Computed values

AlN, Be at the Al position paired with Ca at the Al position (BeAl–CaAl), charge -1, spin 1/2, about C1 symmetry, nucleus: N with 4 Al at 1.86 to 1.90 Å, 2.82 Å from the atom with the most spin
functional: r2SCAN on HSE06 geometries
¹⁴N quadrupole coupling constant e²qQ/h: -0.20 MHz
spin-up minus spin-down electron count in the atom's Voronoi cell: 0.032 electrons

h-BN in P63/mmc, B on N's site next to Be on B's site, at the measured lattice, charge 0, spin 1/2, about Cs symmetry, nucleus: N with 3 B at 1.45 to 1.47 Å, 2.51 Å from the atom with the most spin, mean of 2 alike
functional: DD-PBE0 on HSE06 geometries
remark: the sign means little, as η is near 1
¹⁴N quadrupole coupling constant e²qQ/h: 0.26 MHz